Simulation summary

Crystal; Space group; Theory; Remark; Energy difference ΔE with respect to the C2/m ordered configuration [meV/atom]
CrVB2; Pm; RPA@r2SCAN; -; -6.663
In2BiSe; Imma; PBEsol; doubtful; 18.68